Simulation summary

diamond cubic Si [Fd-3m], Al on Si's site next to interstitial Cr, charge 0, spin 5/2, about C3v symmetry, nucleus: Si with 3 Si at 2.34 to 2.39 Å, 1 Al at 2.48 Å and 1 Cr at 2.73 Å, 2.73 Å from the atom with the most spin, mean of 3 alike by DFT-HSE06 (remark: the isotropic part lacks core polarization) -> weakest principal silicon-29 hyperfine coupling -1.90 MHz, middle principal silicon-29 HFC value by magnitude 2.47 MHz, ²⁹Si principal hyperfine coupling constant of largest magnitude 3.07 MHz